Simulation summary

crystal	case	functional	Cd-N(ring) coordination bond length [Å]	r_min(Cd–O_water) [Å]	maximum Cd–O(water) bond length [Å]
Cd(C₆H₄N₃)(H₂O)₅⁺ (aq)	octahedral, singlet, ligand bound by 1 ring N; ligand, in any protonation state: benzotriazole	B3LYP-D4/C-PCM with no outer waters	2.228	2.344	2.430
aqueous species Cd(C₃H₄N₂)(H₂O)₅²⁺	octahedral, singlet, ligand bound by 1 ring N, protonated at ring N; ligand, in any protonation state: pyrazole	B3LYP-D4/C-PCM with no outer waters	2.259	2.335	2.406